Computed values

[r2SCAN+D4] Ga3Al2P2Sb3 (R3m), on the lattice of Ga3Al2P2As3: calculated E_g^dir = 0.885 eV